compound; symmetry; system; theory; remark; result
the 180° domain wall on (010) in polar orthorhombic (Pca21) HfO2; -; with the tetragonal pattern reversed and the polar layers in register, which is locally Pbca, at -1% biaxial strain across the polar axis; LDA on r2SCAN+rVV10 geometries; not checked against measurements; "DW energy -56.5 mJ/m²; barrier for the whole domain wall to move one step, with oxygen crossing the cation plane 238.1 mJ/m²"
non-polar orthorhombic (Pbcn) HfO2 with Al on 6.25% of the cation sites and compensating vacancies on 1.56% of the O sites; -; clamped to the polar phase's (001) plane at 0% biaxial strain, in its own lowest orientation, one quasi-random Hf30Al2O63 cell; r2SCAN+rVV10; not checked against measurements; energy relative to the polar o-phase (Pca2_1) film 72.1 meV per formula unit
hexagonal Re2C (rhenium carbide); #194; monocrystalline, zero surface specularity, mean over crystallographic orientations; RPBE + a Boltzmann size-effect model; "not checked against measurements; its bulk resistivity comes from a calculation that missed its lab check"; "square-wire resistivity at 295 K and 5 nm linewidth 35.9 uOhm cm; square-wire resistivity at 295 K and 10 nm linewidth 22.5 uOhm cm; square-wire resistivity at 295 K and 20 nm linewidth 15.7 uOhm cm; square-wire resistivity at 295 K and 50 nm linewidth 11.8 uOhm cm"
clean (110) facet of Mo; -; "reaction [C4H9O3P]H* + MoCl5 → [C4H9O3P]MoCl4* + HCl at a full inhibitor layer of butylphosphonic acid (bound by BuPO3H2 → PC4H10O3* + ½ H2; 5.9 per nm²), 1.54 nm² surface unit cell, gas-phase pressure of 10 Pa"; transition-state theory on optB88-vdW//r2SCAN+rVV10; "not checked against measurements; each molecule is taken to wait as the bound ion; from a constrained structure, not a true saddle; with estimated vibrations"; base-10 logarithm of the reactive sticking coefficient, 400 °C -31.3
gas-phase reaction Zr(N(CH3)2)4 + SiH(NH2)3 → ZrH(N(CH3)2)3 + Si(NH2)3(N(CH3)2); -; "second reactant: a molecular model of a hydride on nitride; surface modeled: silicon nitride"; transition-state theory with Eckart tunneling on ωB97M-V//ωB97X-D3(BJ); "not checked against measurements; another of the model's groups binds in the highest saddle, which may lie too low; overstated, as the saddle lies below the reactants"; "high-pressure-limit log₁₀(reaction efficiency per collision) at 100 °C -3.6; high-pressure-limit log₁₀(reaction efficiency per collision) at 200 °C -4.1; high-pressure-limit log₁₀(reaction efficiency per collision) at 300 °C -4.8; high-pressure-limit log₁₀(reaction efficiency per collision) at 400 °C -5.2"
AlMe3 adsorbed on GaN(0001), with three Cl for every four top Ga atoms; -; coverage 0.95 per nm², reacted: split into AlC2H6Cl (with Cl from the surface, unbound) and CH3 (on Ga), 1 Al-C bond opened; HSE06-D3//r2SCAN+rVV10; "not checked against measurements; the slab has an unscreened polarization field; counts from the monomer, though the vapour can be largely dimers; other products may be lower"; reactive adsorption energy from the gas (negative if exothermic) -1.17 eV
oxidation of the Si–H bond in the silicon cluster model SiH(SiH3)2–H by aqueous H2SO5; -; microsolvated by 3 additional waters, 1 M etchant with its components preassociated, oxidation in a single step; B3LYP-D4/C-PCM; "this method missed its lab check; B3LYP-D4 and ωB97M-V disagree, so the saddle may be misplaced"; G(top) − G(bottom) at 25 °C for the two points that set the ωB97M-V barrier 103.7 kJ mol⁻¹
O-atom loss on electron ionization of gaseous TaOCl2 (products: TaCl2⁺ + O + 2 e⁻); -; -; ωB97M-V//ωB97X-D3(BJ); not checked against measurements; reaction threshold energy from thermochemistry at 0 K 15.76 eV
gas-phase reaction Si(OMe)3(OSiH3) → Si(OMe)3 + OSiH3; -; -; ωB97M(2)//PBE0-D3(BJ); not checked against measurements; bond dissociation enthalpy at 298 K 597.9 kJ mol⁻¹
initially clean wurtzite ZnO (10-10) with 4.5 O per nm² replaced by F at 2 F per O; -; removal of one surface atom as ZnF2(g), lateral cell area of 1.34 nm²; HSE06//r2SCAN+rVV10; "not checked against measurements; an upper bound"; lowest removal energy found among the sites, with any ligands supplied by the surface 2.96 eV
Si2N• center near the Si3N4/Si(001) interface; -; 0.4 Å into the a-Si3N4 from interface 1; HISS; "one site in one model; the defect moves or rebonds away from this site; the same calculation in HSE06 missed its lab check"; "(+1/0) charge transition level above the Si VBM 0.46 eV; (0/-1) charge transition level above the Si VBM 0.85 eV"
H-free a-SiO_xC_y with 9 at.% C (cell composition Si42C10O64); -; one H2 molecule; r2SCAN+rVV10; "not checked against measurements; the glass is a bond-switching model"; "solution energy at the most stable site (relative to the free gas, negative if bound, median of 5 cells) -0.13 eV; dissolution energy at the most favorable site including zero-point energy (referenced to the free gas, negative for binding, median across 5 cells) -0.07 eV"
a-SiCN:H (39 at.% H, Si36N22C28H54); -; reaction Si-CH3 + HCl → Si-Cl + CH4 of one molecule with one Si-CH3 bond, at one 1.87 Å bond picked as typical, with the attacked Si bonded to 1 H and 3 C, and the leaving C to 3 H and 1 Si at angles of 105°, 113° and 114° to the bond, with the molecule beside it, before it reacts; r2SCAN+rVV10; the glass is a bond-switching model; "Bader charge on the attacked Si atom 2.74 e; AIM charge on the departing carbon atom -0.73 e; Bader effective charge of the Cl atom originating from the molecule -0.50 e; Bader charge q(H) of the transferred atom 0.40 e"
Gd,F-codoped polar orthorhombic ZrO2 (Pca2₁) with Gd on 3.12% of cation sites and F on 1.56% of anion sites; -; zero stress, single Zr31GdO63F SQS, lowest-energy unconstrained switching path found, 32 f.u. reversed; DFT-LDA; "not checked against measurements; its saddle is one of uniform reversal"; ferroelectric switching barrier 34.6 meV per formula unit
cubic dysprosium(III) oxide; -; carbon substituting for dysprosium, at the 24d position, 6 × O at ⟨d⟩ = 2.28 Å; r2SCAN with HSE06 band edges; "the host's gap may be too narrow; this method missed its lab check; 4f levels left out"; "ε(-/+) − E_v 3.55 eV; E_c − ε(-/+) 1.90 eV"
CuCl⁻ formation through loss of neutral OH in DEA to gaseous CuCl(OH); -; -; ωB97M-V//ωB97X-D3(BJ); "not checked against measurements; the double hybrid and the other functionals disagree"; reaction threshold energy from thermochemistry at 0 K 1.18 eV